formula & case & method & remark & result \\
\hline
clean Ge(001)-(2×1) surface & reaction PH2C(CH3)3(g) → PHC(CH3)3* + H* (dissociative adsorption) at neighbouring atoms of two dimers in one row (bare Ge and bare Ge), 2.56 nm² supercell & HSE06-D3(BJ)//r2SCAN+rVV10 & r2SCAN+rVV10 missed its lab check on barriers & activation barrier (from the adsorbed state) 0.95 eV; transition-state energy (relative to the separated reactants) -0.73 eV; reverse barrier 0.80 eV \\
(101)-oriented alpha-cristobalite SiO$_{2}$ with a silanol number of 4.9 OH/nm2 (all single silanols) & reaction O-TaCl3(OH)* + H2O → O-TaCl2(OH)2* + HCl (co-reactant's ligand exchange; following O-H* + TaCl5 → O-TaCl4* + HCl and then O-TaCl4* + H2O → O-TaCl3(OH)* + HCl; the grafted Ta is bonded to one O and one OH of the surface), cell area 1.63 nm² & rev-vdW-DF2//r2SCAN+rVV10 & r2SCAN+rVV10 missed its lab check on barriers; no saddle was found & activation barrier (from the adsorbed state) 1.08 eV; overall barrier (largest rise from any state to a later one, desorption included) 1.08 eV \\
H/4H-SiC(000$\bar{1}$) at a coverage of one H on every surface C site & etch step (*Si)3CH + CF3(g) → (*Si)3C• + CHF3(g) (CF3• taking H), cell area 0.98 nm² & HSE06-D3(BJ)//r2SCAN+rVV10 with a ωB97M-V cluster correction & r2SCAN+rVV10 missed its lab check on barriers; on the hexagonally stacked one of this polytype's two terraces; semilocal DFT tends to lower or remove radicals' barriers & activation barrier (from the adsorbed state) 0.30 eV; transition-state energy (relative to the separated reactants) 0.13 eV; reverse barrier (from the adsorbed products) 0.70 eV; overall barrier (largest rise from any state to a later one, desorption included) 0.30 eV \\
clean GaN (10$\bar{1}$0) facet & reaction SiH2Cl2(g) → SiH2Cl* + Cl* (dissociative adsorption; SiH2Cl goes to the Ga atom and Cl to the N atom) at two top atoms that face each other across a trough (bare Ga and bare N), 1.32 nm² supercell & ωB97M-V//r2SCAN+rVV10 & r2SCAN+rVV10 missed its lab check on barriers; a lower path may exist & activation barrier (from the adsorbed state) 3.21 eV; transition-state energy (relative to the separated reactants) 2.41 eV; reverse barrier 1.38 eV; overall barrier (largest rise from any state to a later one) 3.21 eV \\
RuAl(110) surface carrying 9.0 F atoms per nm² on its terrace & etch step *RuF4 + *F → RuF5(g) (the Ru is an adatom, and takes F from the terrace), 1.00 nm² supercell & rev-vdW-DF2//r2SCAN+rVV10 & not checked against measurements; includes a rearrangement of the surface; its electronic state is in doubt; other bonds change too; r2SCAN+rVV10's magnetism here may be an artefact & activation barrier (from the start of the path) 0.50 eV; reverse barrier (from the adsorbed products) 0.01 eV \\
pristine wurtzite ZnO(10$\bar{1}$0) & reaction InMe3 → InMe2* + Me* (dissociative adsorption), 1.34 nm² supercell & ωB97M-V//r2SCAN+rVV10 & r2SCAN+rVV10 missed its lab check on barriers; a lower path may exist & activation barrier (from the adsorbed state) 0.68 eV; transition-state energy (relative to the separated reactants) -1.17 eV; reverse barrier 0.82 eV \\
(2×1)-O/W(110) with 1/2 ML of O at 3-fold sites & reaction InMe3 → InMe2* + Me* (dissociative adsorption), 1.13 nm² supercell & rev-vdW-DF2//r2SCAN+rVV10 & r2SCAN+rVV10 missed its lab check on barriers; a barrierless path may exist & activation barrier (from the adsorbed state) 0.03 eV; transition-state energy (relative to the separated reactants) -0.63 eV; reverse barrier 0.92 eV; overall barrier (largest rise from any state to a later one) 0.03 eV \\
fivefold site on the (01$\bar{1}$2) surface of GaF$_{3}$ & ligand transfer F* + SiCl4 → Cl* + SiFCl3, which hands Cl to a top Ga atom (originally bonded to 5 F; already with 2 Cl in place of as many F), 2.01 nm² supercell & HSE06-D3(BJ)//r2SCAN+rVV10 & r2SCAN+rVV10 missed its lab check on barriers; a higher saddle may lie on the way; other bonds change too & activation barrier (from an intermediate) 0.62 eV; transition-state energy (relative to the separated reactants) -0.06 eV; reverse barrier (from the adsorbed products) 0.85 eV; overall barrier (largest rise from any state to a later one, desorption included) 0.62 eV \\
Si(100)-(2×1):H with one H per dimer atom & etch step (*Si)2(*SiH)SnH + H(g) → (*Si)(*SiH)SnH2 + *Si• (H• breaking the Sn-Si back bond, from the Sn side; Sn in place of the reacting Si atom), cell area 1.18 nm² & r2SCAN+rVV10 & this method missed its lab check on barriers; for an etchant aimed at that atom, though a free one may go elsewhere; no saddle was found; semilocal DFT tends to lower or remove radicals' barriers & activation barrier (from the start of the path) 0.00 eV \\
clean Si(001)-(2×1) apart from the reaction site & reaction F* + H* → HF(g) (recombinative desorption) at facing atoms of two dimer rows (Ge-F and Ge-H), 2.36 nm² supercell & HSE06-D3(BJ)//r2SCAN+rVV10 & r2SCAN+rVV10 missed its lab check on barriers; a state with two lone dangling bonds may have a lower, spin-polarized form & activation barrier 1.91 eV; reverse barrier (from the adsorbed products) 1.00 eV \\
(001)-oriented GaAs with a clean c(4×4)α surface & reaction CCl4(g) → CCl3* + Cl* (dissociative adsorption; CCl3 goes to the As atom and Cl to the Ga atom) at the two atoms of one dimer (bare Ga and bare As), dimer in the middle position of its block, in-plane cell area 1.28 nm² & r2SCAN+rVV10 & this method missed its lab check on barriers & activation barrier (from the adsorbed state) 0.37 eV; transition-state energy (relative to the separated reactants) -0.25 eV; reverse barrier 1.65 eV; overall barrier (largest rise from any state to a later one) 0.37 eV \\
β-phase Si$_{3}$N$_{4}$(0001) with surface group densities of 6.0 nm⁻² (NH$_{2}$) and 6.0 nm⁻² (NH) & reaction N-H* + Cu(hfac)2 → N-Cu(hfac)* + Hhfac (first ligand exchange), 1.50 nm² supercell & r2SCAN+rVV10 & this method missed its lab check on barriers & activation barrier (from the adsorbed state) 1.56 eV; transition-state energy (relative to the separated reactants) 0.07 eV; reverse barrier (from the adsorbed products) 0.13 eV \\
bare Co(0001) surface & reaction Pt(MeCp)Me3 → Pt(MeCp)Me2* + Me* (dissociative adsorption), 0.84 nm² supercell & RPBE//r2SCAN+rVV10 & r2SCAN+rVV10 missed its lab check on barriers & activation barrier (from the adsorbed state) 0.55 eV; transition-state energy (relative to the separated reactants) 1.06 eV; reverse barrier 0.60 eV; overall barrier (largest rise from any state to a later one) 1.06 eV \\
biaxially strained (−3.0%) clean Si(001)-(2×1) & reaction S (adatom) + Si (top layer) → S (top layer) + Si (adatom) (an adatom's exchange into the top layer), 2.22 nm² supercell & RPBE//r2SCAN+rVV10 & not checked against measurements & activation barrier (largest rise from a minimum to a saddle) 1.51 eV; reverse barrier (largest rise from a minimum to a saddle) 0.90 eV \\
clean surface of amorphous HfO$_{2}$ & etch step Br2(g) → Br (on 1 Hf and 1 O) + Br (on 1 Hf) (Br2 breaking its Br-Br bond), 1.19 nm² supercell & HSE06-D3(BJ)//r2SCAN+rVV10 & not checked against measurements; a lower path may exist; one patch of a glass that a learned potential made & activation barrier (from the start of the path) 0.07 eV; transition-state energy (relative to the separated reactants) -0.99 eV; reverse barrier 0.25 eV; overall barrier (largest rise from any state to a later one) 0.07 eV \\
hydrogen-terminated InN(000$\bar{1}$) surface & reaction H* + H* → H2(g) (recombinative desorption) at two neighbouring top atoms (N-H and N-H), fractional H surface coverage 0.75, slab supercell with 1.30 nm² surface area per side & r2SCAN+rVV10 & this method missed its lab check on barriers; a spin crossing wasn't calculated & activation barrier 4.86 eV \\
hydroxylated rutile SnO2(110), with 4.7 terminal OH and 4.7 bridging OH per nm² & reaction O-In(acac)2* + H2O → O-In(OH)(acac)* + Hacac (co-reactant's ligand exchange; following O-H* + In(acac)3 → O-In(acac)2* + Hacac; the grafted In is bonded to one O and one OH of the surface), 1.29 nm² cell & rev-vdW-DF2//r2SCAN+rVV10 & r2SCAN+rVV10 missed its lab check on barriers; a higher saddle may lie on the way; sensitive to the slab's thickness & activation barrier (from the adsorbed state) 0.68 eV; transition-state energy (relative to the separated reactants) -0.05 eV \\
clean Ge(001)-(2×1) surface & reaction AsH3(g) → AsH2* + H* (dissociative adsorption; AsH2 goes to the B atom and H to the Ge atom) at the two atoms of one dimer (bare Ge and bare B), 2.56 nm² supercell & r2SCAN+rVV10 & this method missed its lab check on barriers & activation barrier (from the adsorbed state) 0.69 eV; transition-state energy (relative to the separated reactants) -0.21 eV; reverse barrier 1.37 eV \\
LiF(100) slab & ligand transfer F* + CH3COCl → Cl* + CH3COF, which hands Cl to a top Li atom (originally bonded to 5 F), 1.18 nm² supercell & HSE06-D3(BJ)//r2SCAN+rVV10 & r2SCAN+rVV10 missed its lab check on barriers; a lower path may exist; the saddle may be that of another motion & activation barrier (from the adsorbed state) 1.27 eV; transition-state energy (relative to the separated reactants) 0.77 eV; reverse barrier (from the adsorbed products) 1.33 eV; overall barrier (largest rise from any state to a later one, desorption included) 1.27 eV \\
hydroxylated α-Al2O3(0001), with 15.3 bridging OH per nm² & reaction OH* + N2H4 → NHNH2* + H2O (surface group's replacement), 1.37 nm² cell & r2SCAN+rVV10 & not checked against measurements; a higher saddle may lie on the way; the product isn't quite the equation's & activation barrier (from the adsorbed state) 3.06 eV; transition-state energy (relative to the separated reactants) 2.37 eV; reverse barrier (from the adsorbed products) 0.28 eV \\
uncovered (010) surface of beta-phase Ga$_{2}$O$_{3}$ & etch step SOCl2(g) → Cl (on 2 Ga) + SOCl (on 1 Ga and 1 O) (SOCl2 breaking its S-Cl bond), cell area 1.37 nm² & HSE06-D3(BJ)//r2SCAN+rVV10 & not checked against measurements; the surface is metastable, as it has a lower form & activation barrier (from the adsorbed state) 0.06 eV; transition-state energy (relative to the separated reactants) -1.16 eV; reverse barrier 2.10 eV \\
hydroxylated bixbyite In$_{2}$O$_{3}$(111) surface with a bridging OH density of 3.4 nm⁻² & reaction OH* + EtOH → OEt* + H2O (surface group's replacement), 1.78 nm² supercell & rev-vdW-DF2//r2SCAN+rVV10 & not checked against measurements; the barrier may be largely the molecule's release from another site & activation barrier (from the adsorbed state) 0.47 eV; transition-state energy (relative to the separated reactants) -0.63 eV; reverse barrier (largest rise from a minimum to a saddle) 0.24 eV; overall barrier (largest rise from any state to a later one, desorption included) 0.99 eV \\
clean AlAs(001) with a c(4×4)β surface reconstruction & reaction In(CH3)3(g) → In(CH3)2* + CH3* (dissociative adsorption) at the two atoms of one dimer (bare As and bare As), middle dimer in the block, 1.28 nm² in-plane cell & RPBE//r2SCAN+rVV10 & r2SCAN+rVV10 missed its lab check on barriers; other bonds change too; the saddle covers only part of the step & activation barrier (from the adsorbed state) 1.08 eV; transition-state energy (relative to the separated reactants) 1.30 eV \\
hydroxylated m-ZrO$_{2}$(001) with 7.5 bridging OH per nm² & etch step HBr(g) → Br (on 1 Zr) + H (on 1 O) (HBr splitting its H-Br bond, starting over Zr and O), cell area 1.07 nm² & r2SCAN+rVV10 & not checked against measurements; no saddle was found & activation barrier (from the start of the path) 0.00 eV \\
monolayer MoS2, with one top S in 16 missing & reaction WF6 → WF5* + F* (dissociative adsorption), 1.40 nm² supercell & rev-vdW-DF2//r2SCAN+rVV10 & r2SCAN+rVV10 missed its lab check on barriers; the saddle covers only part of the step & activation barrier (from the adsorbed state) 1.37 eV; transition-state energy (relative to the separated reactants) 1.10 eV; reverse barrier 0.45 eV; overall barrier (largest rise from any state to a later one) 1.37 eV \\
TiN(111), with a full layer of NH in the places of the next N & reaction N-H* + ZrCp(NMe2)3 → N-Zr(C5H5)(NMe2)2* + HNMe2 (first ligand exchange), 0.93 nm² supercell & r2SCAN+rVV10 & this method missed its lab check on barriers; a lower path may exist; crowded by its periodic images & activation barrier (from the adsorbed state) 1.47 eV; transition-state energy (relative to the separated reactants) 0.51 eV; reverse barrier (from the adsorbed products) 0.13 eV \\
H-covered AlN(000-1) & reaction GaH(g) + H* → GaH2* (insertion in a surface bond) at a surface N atom, H on three top atoms in four, 1.00 nm² cell & ωB97M-V//r2SCAN+rVV10 & not checked against measurements & activation barrier (from the adsorbed state) 1.58 eV; transition-state energy (relative to the separated reactants) 0.17 eV; reverse barrier 1.72 eV \\